elementary step HCOOH* ⟶ COOH* + H* on a Ru(0001) surface precovered with 4-isopropyltoluene at 0.6 nm⁻², 1.59 nm² cell, cymene: p-cymene by optB88-vdW//rev-vdW-DF2 (remark: the same calculation in rev-vdW-DF2 missed its lab check on clean surfaces' barriers) → activation energy from the adsorbed reactant 0.34 eV, reverse activation energy relative to the separately adsorbed products 1.11 eV